Computed values

| crystal | space group | case | method | static refractive index (HSE06, independent-particle approximation) | HSE06 independent-particle birefringence in the long-wavelength limit | experiment |
|---|---|---|---|---|---|---|
| WMo2O6 | P4_2/mnm | wavelength: 589 | HSE06 with independent particles, at long wavelengths | 2.68 | 0.060 | - |
| cubic GaSb | - | wavelength: 589 | HSE06 with independent particles, at long wavelengths | 3.46 | 0.000 | refractive index 3.82 (at the band-gap energy) |
| CdIn4As4Se | R3m | wavelength: 1550 | HSE06 with independent particles, at long wavelengths | 3.03 | 0.001 | - |
| GaSiO3 | P-31m | wavelength: 150 | HSE06 with independent particles, at long wavelengths | 1.75 | 0.028 | - |
| MgAl2GeN4 | Pmn2_1 | wavelength: 589 | HSE06 with independent particles, at long wavelengths | 2.02 | 0.029 | - |
| Sr5Mo2N7 | P-1 | wavelength: 450 | HSE06 with independent particles, at long wavelengths | 2.32 | 0.151 | - |